HSE run on α-GeTe, Cu at the Ge position finished: nearest-neighbor Cu-Te distance (charge state -1) = 2.54 angstrom, displacement of Cu from the lattice site in charge state -1 = 1.02 angstrom
harmonic transition-state theory on RPBE//rev-vdW-DF2 run on Al(CH3)3(ads) → Al(CH3)2(ads) + CH3(ads) on Al3Sc(111) (Al/Sc termination, Al precoverage 16.4 nm⁻²), slab area 1.16 × 10⁻¹⁴ cm² per cell (remark: the surface itself rearranges; only an estimate, as no saddle converged) finished: log10 of the probability of reaction per surface impingement from the gas at 300 °C = -0.6
harmonic transition-state theory on RPBE//rev-vdW-DF2 run on the reaction MoF5* + BH2* → MoF4* + BH2F* on Mo(110) precovered with 23.2 B per nm², 1.12 nm² cell (remark: a ligand has nearly left the adsorbed molecule; an adsorbed state may be short-lived; the barrier may be too low, as DFT didn't follow the whole path; only an estimate, as no saddle converged; further bonds break past the saddle) finished: log10 of the forward rate coefficient in s⁻¹ per surface site at 200 °C, for unit coverages of the reactants = 2.4, log10 of the forward rate coefficient in s⁻¹ per surface site at 300 °C, for unit coverages of the reactants = 4.1, log10 of the forward rate coefficient in s⁻¹ per surface site at 400 °C, for unit coverages of the reactants = 5.3
RPBE run on homoepitaxial Cu adatom at a close-packed step of Cu(100), Bi solute atoms sitting in every other site of the step edge (remark: the same calculation in r2SCAN+rVV10 missed its lab check on barriers; the adatom is metastable, as it's lower once it enters or rearranges the surface; it may sink or react before it hops; the added element's arrangement is assumed) finished: migration barrier on the upper terrace, by hopping = 0.507 eV, activation energy for adatom hopping along the foot of the step = 0.387 eV, step-edge crossing barrier for a downward hop, referenced to the adatom at the upper edge = 0.699 eV, additional step-edge barrier for hopping down, taken as descent saddle energy minus terrace saddle energy = 0.419 eV, activation energy for step descent via the exchange mechanism, starting at the upper edge = 0.025 eV, Ehrlich–Schwoebel barrier for exchange (step-descent saddle energy minus terrace saddle energy) = -0.255 eV
transition-state theory on HSE06-D3(BJ)//r²SCAN+rVV10 run on Si(110):H with one Si–H bond per top-layer atom, reaction Si-H* + SiHCl3 → Si-SiHCl2* + HCl, 1.25 nm² supercell, gas pressure 10 Pa (remark: r2SCAN+rVV10 missed its lab check on sticking probabilities; with estimated vibrations) finished: log10 of the forward rate constant from the adsorbed state (s⁻¹) at 250 °C = -11.6
r²SCAN+rVV10 run on Lu-doped wurtzite GaN with Lu on 16.7% of cation sites, fully relaxed, single Ga40Lu8N48 SQS (remark: this method missed its lab check) finished: ε_xx^∞ (x ⊥ c) = 5.64, electronic dielectric constant along [0001] = 5.78
LAK on r²SCAN geometries run on amorphous InGaZnO4 of low density (5.24 g/cm³), Ga atom (bonded to 4 O; 3.98 Å from the defect) at an O vacancy (charge +2; the missing O was bonded to 1 In and 2 Zn; nearest metals Zn at 2.2 Å, In at 2.4 Å, Zn at 3.0 Å, Ga at 3.1 Å and Ga at 3.2 Å) (remark: such values missed their lab check; a learned potential made the glass) finished: C_Q(⁷¹Ga) = -15.7 MHz
optB88-vdW//r²SCAN+rVV10 run on amorphous Al2O3 with 7.2 OH/nm², GeH4 adsorbed, 1.11 nm² of surface per supercell (remark: not checked against measurements; includes a surface proton's move; one patch of a glass that a learned potential made; the slab has a lower form) finished: energy of molecular adsorption, with negative values meaning bound = -0.45 eV
HSE06 on r²SCAN geometries run on amorphous Ga2O3, O atom (bonded to 4 Ga; 2.51 Å from the defect) at an O vacancy holding one H (charge -1; as H on metal; the missing O was bonded to 3 Ga; nearest metals Ga at 1.7 Å, Ga at 1.9 Å, Ga at 2.3 Å, Ga at 3.4 Å and Ga at 3.6 Å) (remark: such values missed their lab check; a learned potential made the glass; metals trap two of the electrons, and in HSE06 such forms are almost never as stable as charge +1) finished: ¹⁷O quadrupolar coupling constant C_Q = 5.05 MHz
ωB97M-V//r²SCAN+rVV10 with a CCSD(T) cluster correction run on model SiOCH: methylated a-SiO2, 2.8 Si-CH3 nm⁻², 1.4 OH nm⁻², reaction O-H* + TiI4 → O-TiI3* + HI, 1.45 nm² of surface per supercell (remark: not checked against measurements; one patch of a glass that a learned potential made; the slab may have a lower form) finished: reaction energy to the adsorbed products, relative to the separated reactants = -0.82 eV, reaction energy from the separated reactants to the separated products = -0.58 eV, product desorption energy = 0.24 eV
r²SCAN run on an O vacancy near the interface of amorphous Al2O3 on β-Ga2O3(-201), 3.1 Å into the β-Ga2O3 from interface 2, at a site bonded to 3 Ga (remark: one site in one model; a metastable level in HSE06; the same calculation in HSE06 missed its lab check) finished: Fermi-level position of the +2/+1 charge-state crossover above the β-Ga2O3 VBM = 2.56 eV, Fermi-level position of the +1/0 charge-state crossover above the β-Ga2O3 VBM = 2.21 eV
r²SCAN run on TiSi2 in Fddd, Au on Ti's site, rich limits set by the pure elements or spontaneous vacancies, ignoring other compounds (remark: not checked against measurements) finished: defect formation energy of dissolved Au, Ti-rich chemical potentials, bulk Au reference = 3.23 eV, defect formation energy of dissolved Au, Si-rich chemical potentials, bulk Au reference = 1.64 eV
r²SCAN+rVV10 run on single Mo adatom at an A step (with a square microfacet) of Ir(111) finished: closest Ir contact distance at the base of the step = 2.46 angstrom, Bader charge at the step's foot = 0.97 e, absolute value of the Hirshfeld magnetic moment at the step's foot = 0.00 Bohr magnetons
LAK + Landauer transport run on Σ5 (210)[001] symmetric tilt grain boundary in C11b MoSi2 (remark: the same calculation in r2SCAN missed its lab check on pure metals' clean boundaries; sensitive to the cell, as the crystal has few channels) finished: specific resistance = 7.88 fΩ m², electron reflection coefficient R (mean) = 44.9 %, conductance per area from the Landauer formula = 0.05699 ×10¹⁵ S/m²
ωB97M-V/SMD//B3LYP-D4 with no outer waters run on the aqueous equilibrium [Mn(H2O)6]²⁺ + C2H6O7P2²⁻ ⇌ [Mn(C2H6O7P2)(H2O)4] + 2 H2O, ligand, in any protonation state: 1-hydroxyethane-1,1-diphosphonate (remark: this method missed its lab check; the method's mean absolute error on like measurements is 8.1 log units) finished: log10 of the complex formation constant at 25 °C = 14.2, standard Gibbs free energy of reaction at 25 °C = -81.0 kJ mol⁻¹
r²SCAN+rVV10 run on a free-standing (111) film of 8 cation layers cut from polar orthorhombic (Pca21) HfO2, polar axis c, in-plane lattice relaxed, with areas as cut, bare (remark: not checked against measurements) finished: interlayer spacing between cation layers 7 and 8 (numbered from the positively polarized surface) = 2.962 angstrom
HSE06 ΔSCF on r²SCAN geometries run on B4 ZnO, F at the O position neighboring Sn at the Zn position, charge +1, atom: F with 3 Zn at 2.06 Å and 2 O at 2.64 to 2.65 Å, part of the defect (remark: such values missed their lab check, which had only other elements) finished: ΔE_B(F 1s) relative to F_O (q = +1) = -0.94 eV
rev-vdW-DF2 run on Ti(N(CH3)2)3 adsorbed on N/Ti-terminated TiN(100) finished: minimum adsorbate–surface Ti–N distance = 1.98 angstrom, shortest bond from adsorbate Ti to surface Ti = 2.86 angstrom, minimum adsorbate–surface N–Ti distance = 2.28 angstrom, maximum Ti-N bond length within the adsorbate = 2.05 angstrom, maximum C-N bond length within the adsorbate = 1.47 angstrom, titanium–carbon bond length in the adsorbate = 2.65 angstrom
HSE06+D3(BJ)//r²SCAN+rVV10 run on a 6-atom Co cluster on bare GaN(10-10), lowest form found, unreacted with the surface (remark: the same calculation in r2SCAN+rVV10 missed its lab check; the program warned about an electronic state) finished: energy per atom to break the cluster up completely into isolated adatoms on the surface = 0.43 eV, cluster binding energy per atom with respect to atoms in vacuum (> 0 if bound) = 2.81 eV, fragmentation energy into adsorbed clusters of 4 and 2 atoms = 1.22 eV
PBEsol on HSE06 geometries run on wurtzite AlN in P63mc, B on Al's site next to a vacancy of Al, charge -2, spin 1/2, about C1 symmetry, nucleus: Al with 4 N at 1.88 to 1.94 Å, 1.94 Å from the atom with the most spin finished: aluminum-27 nuclear quadrupole coupling eQV_zz/h = 4.97 MHz, Voronoi spin population of the atom = 0.002 electrons
ωB97M-V//ωB97X-D3(BJ) run on gas-phase ion-pair formation e⁻ + NiCp(allyl) → Ni(allyl)⁺ + Cp⁻ + e⁻ (remark: not checked against measurements) finished: thermochemical threshold at 0 K = 8.69 eV
ωB97M-V//PBE0-D3(BJ) run on gas-phase reaction MoCpEt(CO)3 + SiH4 → MoCpH(CO)3 + SiH3Et (remark: not checked against measurements; oxidative addition wasn't searched) finished: H_TS − ΣH(separated reactants) at 298 K, one step = 279.1 kJ mol⁻¹, one-step Gibbs free energy barrier at 298 K and 1 bar relative to the separated reactants = 321 kJ mol⁻¹, one-step Gibbs free energy barrier at 500 K and 1 bar relative to the separated reactants = 351 kJ mol⁻¹, one-step Gibbs free energy barrier at 700 K and 1 bar relative to the separated reactants = 380 kJ mol⁻¹
CCSD(T)//ωB97X-D3(BJ) run on gas-phase electron-impact dissociative ionization B(OH)2 + e⁻ → OH⁺ + B(OH) + 2e⁻ (remark: not checked against measurements) finished: thermochemical threshold at 0 K = 17.02 eV
r²SCAN+rVV10 run on an adatom of B on free-standing monolayer h-BN (remark: such values missed their lab check) finished: donor level (0/1+) above E_v = 1.40 eV, defect level ε(+1/0) with respect to the vacuum level = -4.64 eV, acceptor level (1-/0) above E_v = 3.85 eV, defect level ε(0/-1) with respect to the vacuum level = -2.19 eV
PBE0-D3(BJ)//ωB97X-D3(BJ) run on vapor-phase oxidative addition (OA) step MoCl4 + Si2H6 → Mo(SiH3)2Cl4 (remark: the same calculation in ωB97M-V missed its lab check on transition metals' reaction enthalpies) finished: molar reaction enthalpy Δ_rH at T = 298 K = 104.9 kJ mol⁻¹
DD-PBE0 run on nitrogen incorporated in place of oxygen in an amorphous In-Ga-O network (In-to-Ga ratio of 2 to 1), at an O site with original bond lengths of 1.92 and 1.94 Å (Ga–O) and 2.06 Å (In–O) (remark: a learned potential made the glass; not checked against measurements, and a related check on crystals missed; a single hole may be bound too weakly; one site in one model) finished: defect correlation energy U_eff = -0.36 eV
transition-state theory on optB88-vdW//r²SCAN+rVV10 run on hydroxylated m-ZrO2(-111), bridging OH coverage 4.5 nm⁻², reaction O-H* + HfCl4 → O-HfCl3* + HCl at a full inhibitor layer of butanethiol (bound by BuSH + OH* → C4H9S* + H2O; 3.0 per nm²), 1.33 nm² supercell, gas pressure 10 Pa (remark: not checked against measurements; from a constrained structure, not a true saddle; the products lie above the transition state; with estimated vibrations) finished: log10 of the net rate per site in s⁻¹ at 150 °C, ignoring competing reactions = -0.6, log10 of the net rate per site in s⁻¹ at 250 °C, ignoring competing reactions = 2.0, log10 of the net rate per site in s⁻¹ at 350 °C, ignoring competing reactions = 3.6
r²SCAN run on asymmetric (-10 -3 -1)/(9 4 -3) interface between θ-CuAl2 grains misoriented by 54° finished: largest interstitial void radius (void center to nearest nucleus) = 2.17 angstrom
r²SCAN+rVV10//rev-vdW-DF2 run on splitting of chemisorbed W(OH)Cl4 into adsorbed WOCl4 and a hydrogen adatom on Si-terminated WSi2(112) with the tetragonal structure (remark: this method puts whole depositions too far uphill; the surface itself rearranges) finished: Δ_rE for separately adsorbed species = -0.35 eV
r²SCAN-D4//PBE0-D3(BJ) run on gas-phase reaction BiMe2(OtBu) → BiMe2 + OtBu (remark: not checked against measurements) finished: reaction enthalpy for bond cleavage at 298 K = 243.2 kJ mol⁻¹
RPBE + Boltzmann transport run on AuCu I (remark: the same calculation in r2SCAN missed its lab check; the lattice has imaginary phonons at 295 K in one or more functionals) finished: electron mean free path λ along a at 295 K, from the ρλ product and the phonon-limited resistivity = 24.0 nm, c-axis electron mean free path at 295 K, ρλ/ρ_ph = 26.0 nm, λ_e along a (current-weighted, T = 295 K) = 25.7 nm, current-weighted electron MFP along c at 295 K = 27.1 nm
r²SCAN run on C dangling bond (backed by three Si, a C adatom over a second-layer C) near the interface of nitrided SiO2 on the polar faces of 4H-SiC, 0.4 Å into the amorphous SiO2 from interface 1, the Si face, (0001), of 4H-SiC against nitrided SiO2 (remark: one site in one model; shallow levels aren't counted) finished: stable charge state q at E_F = E_V (4H-SiC) = 1 e, q(E_F = E_C), 4H-SiC = 0.00 e